* conversion of one adsorbed N2H4 to 2 adsorbed NH2 species on the molybdenum (321) surface precovered by (CH3)3CN at an areal density of 3.0 per nm², slab area 1.67 × 10⁻¹⁴ cm² per cell: rev-vdW-DF2 (remark: the layer has a lower arrangement that the search missed; the layer rearranges into a higher form than its reference, and a lower one may exist; the search may have missed a lower arrangement of the layer) N-N distance in the transition state (breaking bond) 1.69 Å, magnitude of the transition state's imaginary frequency (rigid slab) 533 cm-1, net Bader charge on the adsorbate in the transition state -0.12 e, zero-point correction to the forward barrier -0.08 eV
* the reaction N2H4* → 2 NH2* on Ru(0001) precovered with 11.8 F per nm², 1.02 nm² cell: rev-vdW-DF2 N-N distance in the transition state (breaking bond) 3.14 Å, magnitude of the transition state's imaginary frequency (rigid slab) 102 cm-1, net Bader charge on the adsorbate in the transition state 0.02 e, zero-point correction to the forward barrier -0.19 eV